quartz-type germanium dioxide, Hᵢ defect, net spin 0 μB at charge +1 and 1 μB at charge 0
functional: HISS
remark: one charge is never the lowest (negative U); this method missed its lab check
E(+/0) - E_VBM: 6.07 eV
E_CBM - E(+/0): 0.84 eV

cubic gallium arsenide, As_Ga-C_As complex, in its lowest form at each charge
functional: HSE06
E(0/-) - E_VBM: 1.01 eV
pressure coefficient of the (0/-1) transition level relative to the valence band maximum: 27 meV/GPa
rate of change with pressure of EC − ET for the (0/-1) level: 90 meV/GPa

zinc-blende boron arsenide, Cr_B defect, in its lowest form at each charge
functional: DD-r2SCAN
remark: not checked against measurements
E(0/-) - E_VBM: 1.20 eV
pressure coefficient of the (0/-1) transition level relative to the valence band maximum: 6 meV/GPa
rate of change with pressure of EC − ET for the (0/-1) level: -12 meV/GPa

amorphous TiSi₂O₆ with one added Co atom, mean over cells' lowest sites
functional: r2SCAN+rVV10 on r2SCAN geometries
remark: not checked against measurements; a learned potential made the glass
E(3+/2+) - E_VBM: 0.09 eV

amorphous TeO₂ with one added Co atom, mean over cells' lowest sites
functional: r2SCAN+rVV10 on r2SCAN geometries
remark: not checked against measurements; a learned potential made the glass; charge or spin leaves the guest in some cells
E(0/-) - E_VBM: 2.40 eV

GaAlSb₂ [P4̄m2, tetragonal], Ru_Ga defect, an ordered alloy
functional: HSE06
remark: spin-orbit coupling matters here, and is left out; less sure for a partly filled d or f shell
E(+/0) - E_VBM: 0.40 eV
E_CBM - E(+/0): 0.69 eV
E(0/-) - E_VBM: 0.73 eV
E_CBM - E(0/-): 0.36 eV

galena (lead sulfide) [Fm3̄m, cubic], As_Pb defect
functional: DD-RSH-CAM + a hydrogenic model with r2SCAN's band mass
remark: spin-orbit coupling matters here, and is left out; this method missed its lab check
E(+/0) - E_VBM: 0.59 eV
E_CBM - E(+/0): 0.00 eV

IGZO [P2/m, monoclinic], Sn_Ga-V_Ga complex, with its cations ordered, net spin 1 μB at charge +1 and 2 μB at charge 0, in a metastable form at charge +1
functional: r²SCAN
remark: may be a broken-symmetry spin state; one charge is never the lowest (negative U); the spin is unsure; one charge would lose its carrier to a band; this method missed its lab check
E(+/0) - E_VBM: -0.14 eV
E_CBM - E(+/0): 1.94 eV

wurtzite zinc oxide [P6₃mc, hexagonal], F_O-V_Zn complex, net spin 1 μB at charge 0 and 0 μB at charge -1
functional: HISS
remark: this method missed its lab check
E(0/-) - E_VBM: 1.28 eV
E_CBM - E(0/-): 2.18 eV

diamond-cubic Ge [Fd-3m], In on Ge's site next to a vacancy of Ge, net spin 1 μB at charge 0 and 0 μB at charge -1
functional: HSE06
remark: it has rearranged away from the named sites; a lower electronic state was found; the spin is unsure; depends on the cell's size
E(0/-) - E_VBM: 0.13 eV
E_CBM - E(0/-): 0.66 eV

α-quartz silica, Al_Si-V_O complex, net spin 1 μB at charge 0 and 0 μB at charge -1
functional: HSE06
remark: one charge is never the lowest (negative U)
E(0/-) - E_VBM: 3.57 eV
E_CBM - E(0/-): 4.25 eV

a-SiOₓ with x = 1.75 and one extra Mo atom, mean over cells' lowest sites
functional: r²SCAN
remark: not checked against measurements; the glass is a bond-switching model; inside a band
E(3+/2+) - E_VBM: -1.17 eV

BiSbTe₃ [P2/m, monoclinic], Pb_Sb defect, an ordered alloy
functional: DD-RSH-CAM + a hydrogenic model with r2SCAN's band mass
remark: an unsure finite-size correction; spin-orbit coupling matters here, and is left out; this method missed its lab check
E(0/-) - E_VBM: 0.00 eV
E_CBM - E(0/-): 0.47 eV

zinc-blende gallium phosphide [F4̄3m, cubic], Mg_Ga-V_Ga complex, in its lowest form at each charge
functional: DD-r2SCAN
remark: the pair may not be bound; not checked against measurements
E(3-/4-) - E_VBM: 1.76 eV
pressure coefficient of the (-3/-4) transition level relative to the valence band maximum: 18 meV/GPa
rate of change with pressure of EC − ET for the (-3/-4) level: -36 meV/GPa

GaAl₇N₈ [Cm, monoclinic], Pt_Ga defect, an ordered alloy
functional: G0W0@r2SCAN + r2SCAN relaxation energies
remark: spin-orbit coupling matters here, and is left out; less sure for a partly filled d or f shell; an unsure finite-size correction; the host's gap may be too narrow; not converged with the cell's size; not checked against measurements
E(2-/3-) - E_VBM: 4.57 eV

MgZnO₂ [Pmc2₁, orthorhombic], Nb_Zn defect, an ordered alloy
functional: HSE06
remark: less sure for a partly filled d or f shell; the host's gap may be too narrow
E(3+/2+) - E_VBM: 2.23 eV
E_CBM - E(3+/2+): 1.64 eV
E(2+/+) - E_VBM: 3.33 eV
E_CBM - E(2+/+): 0.54 eV

rutile titanium dioxide, Fe_Ti defect, net spin 3 μB at charge +1 and 4 μB at charge 0
functional: r²SCAN
remark: one charge is never the lowest (negative U); the spin is unsure; depends on the cell's size; the host itself traps this carrier about as well; this method missed its lab check
E(+/0) - E_VBM: 0.37 eV
E_CBM - E(+/0): 1.84 eV

cubic yttrium oxide [Ia3̄, cubic], Coᵢ defect
functional: HSE06
remark: a lower state may be missing; less sure for a partly filled d or f shell; the host's gap may be too narrow; this method missed its lab check
E(3+/2+) - E_VBM: 0.66 eV
E_CBM - E(3+/2+): 4.99 eV
E(2+/+) - E_VBM: 2.80 eV
E_CBM - E(2+/+): 2.86 eV

wurtzite gallium nitride [P6₃mc, hexagonal], Ir_Ga defect, in its lowest form at each charge
functional: DD-r2SCAN
remark: not checked against measurements
E(2+/+) - E_VBM: 1.53 eV
pressure coefficient of the (+2/+1) transition level relative to the valence band maximum: -5 meV/GPa
rate of change with pressure of EC − ET for the (+2/+1) level: 43 meV/GPa

4H-silicon carbide, Ti_Si-V_C complex, in its lowest form at each charge
functional: r²SCAN
remark: the spin is unsure; not checked against measurements
E(+/0) - E_VBM: 0.99 eV
pressure coefficient of the (+1/0) transition level relative to the valence band maximum: -3 meV/GPa
rate of change with pressure of EC − ET for the (+1/0) level: 6 meV/GPa

LiNbO3-type lithium tantalate, Rh_Ta defect
functional: DD-RSH-CAM
remark: less sure for a partly filled d or f shell; a charge may not be stable; the carriers may be the host's own
E(3+/2+) - E_VBM: 1.78 eV
E_CBM - E(3+/2+): 4.76 eV
E(2+/+) - E_VBM: 1.80 eV
E_CBM - E(2+/+): 4.74 eV

GaAl3P4 [P-43m], Bi on Ga's site, an ordered alloy
functional: G0W0@r2SCAN + r2SCAN relaxation energies
remark: spin-orbit coupling matters here, and is left out; not converged with the cell's size; not checked against measurements
E(2+/+) - E_VBM: 0.71 eV
E(+/0) - E_VBM: 1.29 eV

monoclinic zirconia [P2₁/c, monoclinic], Ti_Zr defect, net spin 0 μB at charge 0 and 1 μB at charge -1
functional: DD-r2SCAN
E(0/-) - E_VBM: 4.01 eV
E_CBM - E(0/-): 2.00 eV

PbZrO3 [Pbam], Sr on Zr's site
functional: DD-RSH-CAM
E(0/2-) - E_VBM: 1.07 eV
E_CBM - E(0/2-): 3.35 eV

ZrSiO4 [I41/amd], P on Si's site next to a vacancy of O, in its lowest form at each charge
functional: r²SCAN
remark: not checked against measurements
E(+/0) - E_VBM: 4.54 eV
pressure coefficient of the (+1/0) transition level relative to the valence band maximum: 19 meV/GPa
rate of change with pressure of EC − ET for the (+1/0) level: 9 meV/GPa

beta-Ga2O3 [C2/m], Li on Ga's site next to Ti on Ga's site, in its lowest form at each charge
functional: DD-r2SCAN
remark: not checked against measurements
E(+/0) - E_VBM: 1.76 eV
pressure coefficient of the (+1/0) transition level relative to the valence band maximum: -12 meV/GPa
rate of change with pressure of EC − ET for the (+1/0) level: 56 meV/GPa

hexagonal La2O3 [P-3m1], Hf on La's site next to interstitial H, in its lowest form at each charge
functional: HSE06
remark: not checked against measurements
E(2+/0) - E_VBM: 3.35 eV
pressure coefficient of the (+2/0) transition level relative to the valence band maximum: -4 meV/GPa
rate of change with pressure of EC − ET for the (+2/0) level: 9 meV/GPa

amorphous As₂Se₃ with one added Co atom, mean over cells' lowest sites
functional: HSE06 on r2SCAN geometries
remark: not checked against measurements; a learned potential made the glass; the guest binds to a flaw of the glass in some cells; this method may prefer other sites
E(2+/0) - E_VBM: 0.64 eV
E(0/-) - E_VBM: 1.16 eV

zinc-blende aluminum antimonide, Mnᵢ defect
functional: HSE06
remark: a lower state may be missing; the guest may have taken a host atom's site; spin-orbit coupling matters here, and is left out; less sure for a partly filled d or f shell; this method missed its lab check
E(+/-) - E_VBM: 1.28 eV
E_CBM - E(+/-): 0.48 eV

F substitutional at the Te site of freestanding single-layer GaTe
functional: r2SCAN+rVV10
remark: such values missed their lab check
E(+/0) - E_VBM: 0.82 eV
E_CBM - E(+/0): 1.03 eV
charge-state transition energy E(+1/0) on the absolute vacuum scale: -4.72 eV
E(0/-) - E_VBM: 1.15 eV
E_CBM - E(0/-): 0.70 eV
charge-state transition energy E(0/-1) on the absolute vacuum scale: -4.39 eV

magnesium oxide [Fm3̄m, cubic], Ga_Mg-Li_Mg complex, in its lowest form at each charge
functional: HSE06
remark: the pair may not be bound; not checked against measurements
E(0/2-) - E_VBM: 6.10 eV
pressure coefficient of the (0/-2) transition level relative to the valence band maximum: 58 meV/GPa
rate of change with pressure of EC − ET for the (0/-2) level: 7 meV/GPa

MgZn₇Se₈ [F4̄3m, cubic], C_Zn defect, an ordered alloy, on the 24g site with 4 Se neighbours at a mean 2.46 Å
functional: HSE06
remark: the host's gap may be too narrow
E(2+/+) - E_VBM: 0.86 eV
E_CBM - E(2+/+): 1.64 eV
E(+/0) - E_VBM: 1.56 eV
E_CBM - E(+/0): 0.93 eV
E(0/-) - E_VBM: 1.85 eV
E_CBM - E(0/-): 0.64 eV